First-principles data

the gas-phase reaction SiH2(NHtBu)2 + NH3 → SiH2(NH2)(NHtBu) + tBuNH2 was studied in ωB97M-V//PBE0-D3(BJ) (remark: not checked against measurements), where its reaction enthalpy change, ΔH_rxn (298 K) equals 3.5 kJ mol⁻¹, its ΔG (298 K, 1 bar) equals -7 kJ mol⁻¹, its ΔG (500 K, 1 bar) equals -17 kJ mol⁻¹ and its ΔG (700 K, 1 bar) equals -27 kJ mol⁻¹. the reaction SiH2CH3* → CH3* + SiH2* on W(110) was studied in harmonic transition-state theory on optB88-vdW//rev-vdW-DF2 (remark: the same calculation in rev-vdW-DF2 missed its lab check on barriers), where its log10 k_f(200 °C) in s⁻¹ equals 1.8, its log10 k_f(300 °C) in s⁻¹ equals 3.7, its log10 k_f(400 °C) in s⁻¹ equals 5.0 and its log10 of the site-normalized backward rate constant in s⁻¹ at unit coverages, 300 °C equals 3.7. Within DD-PBE0, the N_O defect in melt-quenched amorphous InGaZnO4 (quench rate: 270 K/ps) (in place of an O atom that was bonded to Ga at 1.83 and 1.99 Å and In at 2.21 and 2.45 Å, Fermi level at the bottom of the conduction band, with 1/2 N2 and 1/2 O2 as references) (remark: a learned potential made the glass; not checked against measurements, and a related check on crystals missed; one site in one model; may include the glass's own relaxation) is found to have a ΔE_f (charge +1) of 6.29 eV and a ΔE_f (charge -1) of 3.32 eV. a single Pt adatom on Ru(0001), with a quarter layer of O in hcp hollows (2×2) (unreacted with the surface) was studied in RPBE (remark: the same calculation in r2SCAN+rVV10 missed its lab check), where its adsorption energy relative to the isolated gas-phase atom (positive = exothermic) equals 3.92 eV. the anatase phase of TiO2 (+0.5% biaxially strained (100) film, Imma structure) was studied in LDA (remark: not checked against measurements), where its elastic strain energy relative to the stress-free state equals 1.7 meV per formula unit and its ⟨σ_∥⟩ (tension positive) equals 1.6 GPa. the reaction CH3CH2OH* → CH2CH2OH* + H* on Ni(111) was studied in rev-vdW-DF2 (remark: this method missed its lab check), where its transition-state energy relative to the adsorbed reactant equals 0.78 eV and its transition-state energy relative to the gas-phase reactant equals 0.12 eV. Ta(CH3)2(NH2)Cl2 adsorbed on N-terminated ε-TaN(10-11) was studied in rev-vdW-DF2 (remark: some starts fell apart, so it may be short-lived), where its shortest Ta–N bond length between adsorbate and surface equals 2.22 Å, its shortest adsorbate-surface Ta-Ta bond length equals 2.93 Å, its shortest C–Ta bond length between adsorbate and surface equals 2.37 Å, its shortest H–Ta bond length between adsorbate and surface equals 2.11 Å, its shortest Cl–Ta bond length between adsorbate and surface equals 2.42 Å and its shortest N–Ta bond length between adsorbate and surface equals 2.16 Å. an isolated pair of neutral F and Mn atoms (lowest electronic state found, relative to the separate atoms) was studied in scalar-relativistic MP2 (remark: not checked against measurements), where its potential energy of interaction with the atoms 1.5 Å apart equals -2.773 eV. Within r2SCAN+rVV10, a Ga atom (in CH3Ga; bonded to C, and to 4 Mo of the surface) of reacted GaMe3 (split into CH3Ga (on Mo) and 2 × CH3 (on Mo)) on bare Mo(110) slab (adsorbate coverage of 0.89 per nm²) (remark: other products may be lower) is found to have a gallium–carbon bond length of 1.96 Å, a min. Ga-Mo bond length (to surface) of 2.58 Å, a longest Ga–Mo bond length to the surface of 3.09 Å and a vertical distance above the highest heavy atom of the adsorbate-free surface of 2.0 Å. Within HSE, Pd incorporated on the W sublattice (Pd_W) in 2H-tungsten(IV) sulfide (#194) is found to have a d_NN(Pd–S) at q = 0 of 2.31 Å, a Δr(Pd) from the lattice site, q = 0 of 0.53 Å, a d_NN(Pd–S) at q = -1 of 2.30 Å, a Δr(Pd) from the lattice site, q = -1 of 0.56 Å, a d_NN(Pd–S) at q = -2 of 2.30 Å and a Δr(Pd) from the lattice site, q = -2 of 0.59 Å. An O atom (bonded to 3 Ga at 1.80 to 1.91 Å) in amorphous In-Ga-Zn oxide (In:Ga:Zn = 1:2:1) (defect-free, quenched sample 1) was studied in LAK on r2SCAN geometries (remark: such values missed their lab check; a learned potential made the glass), where its ¹⁷O C_Q equals 4.82 MHz. interstitial C at the asymmetric 35.4° grain boundary (1 -4 1)/(-11 -4 5) (Σ27) in fcc Rh (site ranked 3 of 129 from the most stable by a learned potential, 1.09 solute atoms per nm²) was studied in LAK + Landauer transport (remark: the same calculation in r2SCAN missed its lab check on pure metals' clean boundaries), where its additional specific resistance due to the solute equals 0.022 fΩ m², its resistance–area product (RA) equals 0.454 fΩ m², its mean electron reflectance with the (1 -4 1) grain as the incident side equals 52.2 %, its mean electron reflectance with the (-11 -4 5) grain as the incident side equals 51.7 % and its area-normalized Landauer conductance equals 1.144 ×10¹⁵ S/m². Within optB88-vdW//rev-vdW-DF2, SiClF3* on Ni/Si-terminated NiSi(111) (remark: the same calculation in rev-vdW-DF2 missed its lab check on binding energies) is found to have a harmonic Gibbs free energy of adsorption at 10 Pa and 200 °C of 0.79 eV, a harmonic Gibbs free energy of adsorption at 10 Pa and 300 °C of 1.01 eV and a harmonic Gibbs free energy of adsorption at 10 Pa and 400 °C of 1.24 eV. the aqueous [Zr(OH)5(H2O)]⁻ ion (S = 0 state in a distorted octahedral environment) was studied in B3LYP-D4/C-PCM with no outer waters, where its O–H bond length for the most positively charged H equals 0.971 Å, its E_ZPE equals 219.8 kJ mol⁻¹ and its Zr coordination number equals 6. Within r2SCAN+rVV10, W(CO)6 adsorbed on amorphous Si3N4 with surface densities of 4.3 NH2 and 4.3 NH per nm² (1.16 nm² supercell) (remark: not checked against measurements; one patch of a glass that a learned potential made; the slab has a lower form) is found to have a molecular adsorption energy (negative if bound) of -0.58 eV. One NH3 molecule in organosilicate glass (SiCOH) with CH3/Si = 1 (Si22C22O33H66 model) (diffusion bottleneck in a single cell, its center 1.51 Å from the closest atom of the guest-free glass, closest contact d(H···H) = 2.10 Å) was studied in PBE0-D3(BJ) on r2SCAN+rVV10 geometries (remark: not checked against measurements; the glass is a bond-switching model; one of the path's saddles is unconfirmed, so the barrier may be too low), where its overall permeation barrier along the optimal minimum-energy path (MEP) through the glass, referenced to the isolated gas species equals -0.03 eV and its percolation barrier for diffusion through the glass, measured from the deepest site equals 0.33 eV. Within HSE, a Cu interstitial defect (Cu_i) in 3R-moly disulfide (remark: a lower state may be missing; this method missed its lab check) is found to have a most positive stable charge of 1 e and a lower end of the stable charge-state range of 0.00 e. The reaction Si2H5* + H* → SiH2* + SiH4(g) (elimination from an adsorbed fragment; the group's SiH3 leaves with the other site's H, and its Si atom bonds to that site) at two bonded surface atoms (Si-Si2H5 and Si-H) on H-terminated Si(110) (except at the reaction site) (1.25 nm² supercell) was studied in HSE06-D3(BJ)//r2SCAN+rVV10 with a CCSD(T) cluster correction (remark: not checked against measurements; a lower path may exist), where its barrier height ΔE‡ equals 3.09 eV and its activation barrier for the reverse reaction, starting from the adsorbed products equals 1.53 eV. Within ωB97M-V//ωB97X-D3(BJ), the homogeneous gas-phase silylation step Zn(CH3)2 + Si2H6 → Zn(SiH3)(CH3) + SiH3CH3 (remark: not checked against measurements) is found to have an enthalpy change from reactants to products at 298 K of -37.4 kJ mol⁻¹, a ΔG_r at 1 bar and 100 °C of -37.2 kJ mol⁻¹, a ΔG_r at 1 bar and 200 °C of -36.9 kJ mol⁻¹, a ΔG_r at 1 bar and 300 °C of -36.5 kJ mol⁻¹ and a ΔG_r at 1 bar and 400 °C of -36.1 kJ mol⁻¹. Within binary-encounter-Bethe (BEB) theory on Hartree-Fock orbitals with an ωB97M-V threshold, gaseous Rh(Me-amd) (name: (N,N'-dimethylacetamidinato)rhodium) (remark: not checked against measurements; Hartree-Fock's electronic state may differ from DFT's; a ground state's spin is unsure) is found to have an electron-impact total ionization cross section (TICS) at 8 eV of 0.210 Å², an electron-impact total ionization cross section (TICS) at 10 eV of 0.964 Å², an electron-impact total ionization cross section (TICS) at 12 eV of 2.11 Å², an electron-impact total ionization cross section (TICS) at 15 eV of 4.19 Å², an electron-impact total ionization cross section (TICS) at 20 eV of 8.48 Å² and an electron-impact total ionization cross section (TICS) at 30 eV of 14.7 Å². Within PBE0-D3(BJ)/SMD//B3LYP-D4, the aqueous cleavage of the Hf-O bond of Hf(OH)3-OZr(OH)3 (a cluster model of doped or mixed HfO2) by F⁻ (3 additional explicit waters, etchant concentration 1 mol L⁻¹, via initial coordination of the entering ligand to the metal, not the lowest route located) (remark: this method missed its lab check; the metal has fewer neighbors than in many solids, so may react far more easily than its film; the metal may hold too few waters; ωB97M-V's barriers on metals are below measured ones; forms with a further bridge, which can be much lower, were left out) is found to have a Δ‡G at 25 °C (greatest increase from the reactants or any preceding local minimum) of 54.5 kJ mol⁻¹. Within B2GP-PLYP-D3(BJ)//ωB97X-D3(BJ), the AsF + O⁻ channel of DEA to gaseous AsOF (remark: not checked against measurements) is found to have a thermodynamic threshold (T = 0 K) of 4.14 eV. Within HSE06 on r2SCAN geometries, a Ga atom (neighbours O at 1.84, 1.85 and 1.85 Å; H at 1.54 Å; nearest metal Zn at 2.90 Å; 1.54 Å from the defect) at an O vacancy holding one H (charge -1; as H on metal; the missing O was bonded to 1 In and 2 Ga; nearest metals Ga at 1.5 Å, In at 1.6 Å, Ga at 2.3 Å, Ga at 3.3 Å and Zn at 3.6 Å) in amorphous In-Ga-Zn oxide (In:Ga:Zn = 1:4:1) (remark: such values missed their lab check; a learned potential made the glass; metals trap two of the electrons, and in HSE06 such forms are almost never as stable as charge +1) is found to have a NQCC C_Q for Ga-71 of 24.2 MHz and an asymmetry η_Q of the quadrupole coupling tensor of 0.88. W substituted at the Pd position in non-crystalline Pd78Cu6Si16 (averaged over the different sites) was studied in PBEsol on r2SCAN geometries (remark: the same calculation in r2SCAN missed its lab check; a learned potential made the glass; some hops differ from the host atom's; sites were chosen for an easy hop of the host's atom), where its excess activation energy of vacancy-mediated hopping over Pd's own (hop barrier difference less vacancy binding) equals 0.38 eV.